Formula	System	Theory	Remark	TS energy shift, covered minus clean surface, gas-referenced [eV]
BH₃* → BH₂* + H* on acac-precovered Ru(0001) (2.5 acac/nm²)	1.59 nm² cell, acac: acetylacetonate	rev-vdW-DF2	this method missed its lab check on clean surfaces' barriers; the clean surface's cell may differ in width; the top lies below the separated reactants or products	0.07
reaction Ni(acac)2* → Ni(acac)* + acac* on Ni/Si-terminated NiSi(111) precovered with 1.3 acac per nm²	1.54 nm² cell, acac: acetylacetonate	optB88-vdW//rev-vdW-DF2	the same calculation in rev-vdW-DF2 missed its lab check on clean surfaces' barriers; the saddle has no imaginary mode on a rigid slab; it binds differently on the clean surface; DFT didn't follow the whole path; the clean surface's value is doubtful	0.64
loss of one O atom from adsorbed HCHO to the Ir(111) surface, leaving CH₂* and O*, at a fluorine precoverage of 13.6 atoms per nm²	lateral cell area: 1.03 nm²	optB88-vdW//rev-vdW-DF2	the same calculation in rev-vdW-DF2 missed its lab check on clean surfaces' barriers; the barrier may be too high, as the path starts above the reactants' lowest state; the clean surface's value is doubtful	-0.11
the reaction MoOCl4* → MoOCl3* + Cl* on Mo(110) precovered with 5.3 O per nm²	1.12 nm² cell	r2SCAN+rVV10//rev-vdW-DF2	the same calculation in rev-vdW-DF2 missed its lab check on clean surfaces' barriers; the layer rearranges into a higher form than its reference, and a lower one may exist; the clean surface's value is doubtful	1.15
reaction Rh(cod)(Cp)* + O* → Rh(cyclo[CH2CH2CHCHCH2CHCHCH])(Cp)* + OH* on Rh(111) precovered with 5.1 O per nm²	1.57 nm² cell, cod: 1,5-cyclooctadiene	r2SCAN+rVV10//rev-vdW-DF2	the same calculation in rev-vdW-DF2 missed its lab check on clean surfaces' barriers; the slab's lower magnetic state isn't used; the clean surface's cell may differ in width; it binds differently on the clean surface	0.72
elementary reaction Al(C₂H₅)₃* → Al(C₂H₅)₂* + C₂H₅* on the Al-terminated (001) surface of θ-phase CuAl₂ with chlorine preadsorbed at 8.2 atoms/nm²	lateral cell area: 1.46 nm²	optB88-vdW//rev-vdW-DF2	the same calculation in rev-vdW-DF2 missed its lab check on clean surfaces' barriers; the surface itself rearranges; it binds differently on the clean surface	0.62
elementary step SiCl₃I* → SiCl₃* + I* on the Si termination of C54-TiSi₂(111) at 8.8 nm⁻² Si precoverage	lateral cell area: 1.36 nm²	r2SCAN+rVV10//rev-vdW-DF2	the same calculation in rev-vdW-DF2 missed its lab check on clean surfaces' barriers; it binds differently on the clean surface	0.16
surface reaction Ni(CH₂CHCH₂)(ads) → Ni(CH₂CHCH)(ads) + H(ads) on NiAl(110) (Al/Ni termination, Al precoverage 12.8 nm⁻²)	lateral cell area: 0.94 nm²	optB88-vdW//rev-vdW-DF2	the same calculation in rev-vdW-DF2 missed its lab check on clean surfaces' barriers; the barrier may be too high, as the path starts above the reactants' lowest state; the surface itself rearranges; the barrier may be too low, as DFT didn't follow the whole path; it binds differently on the clean surface	-0.77
the reaction Co(Cp)* → Co(cyclo[CCHCHCHCH])* + H* on Si-terminated CoSi2(111) precovered with 2.0 Co(Cp) per nm²	1.49 nm² cell	optB88-vdW//rev-vdW-DF2	the same calculation in rev-vdW-DF2 missed its lab check on clean surfaces' barriers; only an estimate, as no saddle converged; the clean surface's cell may differ in width; it binds differently on the clean surface	0.23
SiH₂I₂* dissociation into SiHI₂* and H* on the Si-terminated (112) surface of tetragonal MoSi₂ with 12.1 preadsorbed O atoms per nm²	lateral cell area: 1.24 nm²	r2SCAN+rVV10//rev-vdW-DF2	the same calculation in rev-vdW-DF2 missed its lab check on clean surfaces' barriers; the layer has a lower arrangement that the search missed; the surface itself rearranges; may include a further rebuilding of the surface; it binds differently on the clean surface	0.74